First-principles data

Rb2PtSe2 (Immm)
functional: r²SCAN+rVV10
formation energy per atom: -1.06 eV/atom

Ta9Co8CuGa2Ge7(1 0 1) slab (I-4m2), spin-unpolarized
functional: r²SCAN
remark: may be polar
surface energy: 2.78 J m-2

Ac2CuO4 (I4/mmm)
functional: r²SCAN+U
calculated minimum vertical gap between the valence and conduction bands: 1.70 eV

WSb2O6 (Fmm2)
functional: r²SCAN with the gap of HSE06, with independent particles
film k at 532 nm: 0.00
refractive index n of the film at 532 nm: 2.32

Te5S (C2), temperature: 300
functional: Boltzmann equation in r²SCAN+rVV10
κl,avg (300 K, phonon BTE, r2SCAN): 1.20 W/(m·K)
minimum principal component of κph(300 K) from the BTE at the r²SCAN level: 0.82 W/(m·K)
κL anisotropy (max/min) at room temperature from the r²SCAN phonon BTE: 2.24
r2SCAN BTE mode-averaged phonon linewidth normalized by frequency at room temperature: 2.48 %
coherence fraction κC/(κP + κC) at room temperature from r2SCAN BTE calculations: 5.80 %

Li3CuS8 (Pc)
functional: r²SCAN
Ep,mid/Ep,max of the three principal plasma energies: 0.95
solar-weighted absorptance of a planar surface: 72 %
light transmittance τv of a layer of thickness 10 nm under daylight illumination: 78 %
−ε′/ε″ (633 nm): 0.00
R(633 nm): 13 %
ΔR between polarizations at 633 nm: 2 points

Se5S (C2)
functional: r²SCAN
magnetic moment: 0.00 μ_B/atom

K8Ag4InAl3As8 (P-42m)
functional: r²SCAN+rVV10
magnetic moment: 0.00 μ_B/atom

NaSrS (P4/nmm)
functional: r²SCAN
spectral width of the transparent region above the lowest plasmon frequency: 0.00 eV
width of the hyperbolic energy window: 0.88 eV
chroma: 5
CIE 1976 lightness (L*): 52
CIELAB a*: 5
b* (yellowness/blueness): 0.0

Sn4WO11 (P2_1/c)
functional: Boltzmann equation in r²SCAN
coherence fraction κC/(κP + κC) at room temperature from r2SCAN BTE calculations: 4.86 %
r2SCAN BTE mode-averaged phonon linewidth normalized by frequency at room temperature: 0.88 %

CoZn (P4/mmm), (100) surface
functional: r²SCAN
workfunction: 4.30 eV

RaBeSiS4 (I222)
functional: r²SCAN
mean atomic volume: 25.0 A^3/atom